r²SCAN predicts that Br<sub>i</sub> diffusion in bromellite (BeO) (path: the lowest for long-range travel within one plane, charge +1) (remark: not checked against measurements) has a migration barrier of 2.12 eV.